| formula | symmetry | theory | D(E) averaged from about 0.2 eV below to about 0.2 eV above E<sub>F</sub> [states/eV per atom] |
|---|---|---|---|
| Ga<sub>5</sub>Ni<sub>2</sub>Ba | Immm | r²SCAN | 0.311 |